DFT results

LDA gives a Li dopant on an Au site (Li_Au) (7-fold site) in Au3 Sb2 Sn2 (C2/m) (1 in 12) (remark: doubtful: it includes the strain energy of another functional's geometry) a substitution energy of -0.2 eV.